Calculated properties

r2SCAN and r2SCAN+rVV10 predicts that spinel Y2CdSe4 (space group Fd-3m) has a static dielectric constant of 13.5. r2SCAN+U+rVV10 and HSE06 gives triclinic CoSeO₄·5H₂O (space group #2) a static dielectric constant of 5.4. r2SCAN and PBEsol+U gives tetragonal Ba<sub>6</sub>Fe<sub>8</sub>S<sub>15</sub> (space group I4/m) a static dielectric constant of 27.3. r²SCAN predicts that tetragonal NdBi<sub>2</sub>O<sub>4</sub>Br (space group P4/mmm) has a static dielectric constant of 28.8. r²SCAN gives orthorhombic OsTe<sub>2</sub> (space group Pnnm) a static dielectric constant of 23.3. r²SCAN gives monoclinic Cs<sub>2</sub>ZrMo<sub>3</sub>O<sub>12</sub> (space group C2/c) a static dielectric constant of 8.2. r2SCAN+U and HSE06 gives monoclinic Ca<sub>2</sub>TiTaO<sub>6</sub> (space group P2<sub>1</sub>/m) a static dielectric constant of 26.6. r2SCAN+U and HSE06 gives monoclinic Fe<sub>2</sub>Ti<sub>2</sub>O<sub>7</sub> (space group C2/m) a static dielectric constant of 19.8. r2SCAN+U and HSE06 gives tetragonal Ba<sub>2</sub>NbVO<sub>6</sub> (space group I4/mmm) a static dielectric constant of 34.5. r2SCAN and r2SCAN+rVV10 gives rhombohedral Tl<sub>2</sub>O (space group R-3m) a static dielectric constant of 27.4. r2SCAN+U and HSE06 predicts that pyrochlore Er<sub>2</sub>V<sub>2</sub>O<sub>7</sub> has a static dielectric constant of 129.0. r2SCAN and r2SCAN+rVV10 predicts that monoclinic Cd<sub>3</sub>Te<sub>2</sub>Se (space group Cc) has a static dielectric constant of 10.4. r2SCAN and HSE06 gives tetragonal BaGd<sub>2</sub>PdO<sub>5</sub> (space group P4/mbm) a static dielectric constant of 24.6. r²SCAN gives rhombohedral Ag<sub>6</sub>MgF<sub>8</sub> (space group R-3) a static dielectric constant of 11.3. r2SCAN and HSE06 predicts that monoclinic Ba<sub>3</sub>CuPtO<sub>6</sub> (space group C2/c) has a static dielectric constant of 12.7. r2SCAN+rVV10 and PBEsol+U gives tetragonal Zn<sub>4</sub>MnTe<sub>5</sub> (space group I-4) a static dielectric constant of 11.0. PBEsol+U gives tetragonal TiTaO<sub>4</sub> (space group I4<sub>1</sub>md) a static dielectric constant of 39.4. r2SCAN and HSE06 gives Gd2HfO5 (space group Pnma) a static dielectric constant of 14.2. r2SCAN and r2SCAN+rVV10 predicts that cubic AgBi<sub>5</sub>S<sub>8</sub> (space group F-43m) has a static dielectric constant of 25.4. r²SCAN gives triclinic ZnInGaSe<sub>2</sub>S<sub>2</sub> (space group P1) a static dielectric constant of 9.4. r2SCAN+U and HSE06 gives rhombohedral FeAl(BO<sub>3</sub>)<sub>2</sub> (space group R-3) a static dielectric constant of 10.6. r²SCAN gives orthorhombic Ba<sub>3</sub>Pb<sub>2</sub>(BO<sub>3</sub>)<sub>3</sub>Br (space group C222<sub>1</sub>) a static dielectric constant of 15.5. r²SCAN gives monoclinic LaYO<sub>2</sub>Se (space group P2<sub>1</sub>/m) a static dielectric constant of 16.5. r²SCAN predicts that rhombohedral K<sub>2</sub>Sn(NH<sub>2</sub>)<sub>6</sub> (space group R-3) has a static dielectric constant of 4.9. r²SCAN predicts that cubic SnWO<sub>4</sub> has a static dielectric constant of 14.7. r2SCAN and r2SCAN+rVV10 gives orthorhombic Ba<sub>2</sub>ZnP<sub>2</sub> (space group Cmc2<sub>1</sub>) a static dielectric constant of 17.2. r²SCAN predicts that monoclinic NaSbS<sub>2</sub> has a static dielectric constant of 24.0. r2SCAN+U and HSE06 predicts that monoclinic Ca<sub>2</sub>MnHfO<sub>6</sub> (space group P2<sub>1</sub>/c) has a static dielectric constant of 23.1. r2SCAN+U and HSE06 gives monoclinic CrP<sub>2</sub>O<sub>7</sub> (space group P2<sub>1</sub>) a static dielectric constant of 10.2. r2SCAN and r2SCAN+rVV10 predicts that orthorhombic ZnMoTeO<sub>6</sub> (space group P2<sub>1</sub>2<sub>1</sub>2) has a static dielectric constant of 15.8. r²SCAN gives orthorhombic CaZnOS (space group Cmc2<sub>1</sub>) a static dielectric constant of 9.8. r²SCAN predicts that orthorhombic Ba₃ZnB₅O₁₀(PO₄) (space group Pmn2₁) has a static dielectric constant of 8.7.